Calculated properties

We ran r2SCAN, against HSE06's band edges on vanadium substituting for scandium in Sc3YO6 (P2_1/m, monoclinic) and found that its donor ionization energy is 1.81 eV, its acceptor charge transition level referenced to the VBM is 3.61 eV and its trap depth of the deepest defect level, relative to the nearest band edge is 1.81 eV.
We ran r2SCAN, against HSE06's band edges on Pb on Ti's site in Zr3TiO8 (I-42m) and found that its donor ionization energy is 4.32 eV, its acceptor charge transition level referenced to the VBM is 3.40 eV, its trap depth of the deepest defect level, relative to the nearest band edge is 1.73 eV, its defect emission peak energy is 2.19 eV and its defect capture barrier Eb (classical) is 1.23 eV.
When P on S's site in KYS2 (R-3m) is calculated with r2SCAN+rVV10, against HSE06's band edges, the donor ionization energy is 2.50 eV, the acceptor charge transition level referenced to the VBM is 1.34 eV and the trap depth of the deepest defect level, relative to the nearest band edge is 1.34 eV.
We ran a hydrogen-like model (on r2SCAN's band mass) on interstitial Na in In3GaO6 (R-3) (remark: a hydrogen-like estimate) and found that its donor ionization energy is 0.02 eV and its trap depth of the deepest defect level, relative to the nearest band edge is 0.02 eV.
When a Cr_{Ga} center in Ga2InAg3Se6 (I-4, tetragonal) is calculated with r2SCAN+rVV10, against HSE06's band edges, the donor ionization energy is 0.78 eV, the acceptor charge transition level referenced to the VBM is 1.16 eV and the trap depth of the deepest defect level, relative to the nearest band edge is 0.48 eV.
We ran r2SCAN, against HSE06's band edges on Ta on Mo's site in β′-MoO3 (P21/c) and found that its donor ionization energy is 1.59 eV, its acceptor charge transition level referenced to the VBM is 1.24 eV and its trap depth of the deepest defect level, relative to the nearest band edge is 1.24 eV.
We ran r2SCAN, against HSE06's band edges on an As_{Ge} center in ordered Sn0.75Ge0.25O2 (Immm, orthorhombic) and found that its donor ionization energy is 0.10 eV and its trap depth of the deepest defect level, relative to the nearest band edge is 0.10 eV.
We ran r2SCAN+rVV10, against HSE06's band edges on a F_{i} center in ZrSe2 (P-3m1, trigonal) and found that its donor ionization energy is 0.70 eV, its acceptor charge transition level referenced to the VBM is 0.27 eV and its trap depth of the deepest defect level, relative to the nearest band edge is 0.27 eV.
When interstitial Co in Cu2ZnSnSe2S2 (Fmm2) is calculated with r2SCAN, against HSE06's band edges, the donor ionization energy is 0.08 eV and the trap depth of the deepest defect level, relative to the nearest band edge is 0.08 eV.
When a Fe_{i} center in Ir3Si5 (P2_1/c, monoclinic) is calculated with r2SCAN, against HSE06's band edges, the donor ionization energy is 1.14 eV and the trap depth of the deepest defect level, relative to the nearest band edge is 0.35 eV.
When a Ca_{i} center in 2H-InAs is calculated with a hydrogen-like model (on r2SCAN+rVV10's band mass) (remark: a hydrogen-like estimate), the donor ionization energy is 0.00 eV and the trap depth of the deepest defect level, relative to the nearest band edge is 0.01 eV.
We ran a hydrogen-like model (on r2SCAN's band mass) on a Ca_{i} center in skutterudite CoAs3 (remark: a hydrogen-like estimate) and found that its donor ionization energy is 0.02 eV and its trap depth of the deepest defect level, relative to the nearest band edge is 0.09 eV.